Task: estimate the PBEsol result for TbTe2 [P4/nmm] ((001) in-plane biaxial strain of +2.25%).
Answer: strain normal to the (001) plane -1.434 %